First-principles data

RPBE at r2SCAN's lattice gives the complex formed by nitrogen-site oxygen and boron-site carbon (ON–CB) in BN (boron nitride) in F$\bar{4}$3m (charge state 0, C_3v symmetry) a mean distance from C to 3 N neighbours (for the defect's C, 96-site cell, one k-point) of 1.466 Å and a mean distance from O to 3 B neighbours (for the defect's O, 96-site cell, one k-point) of 1.530 Å.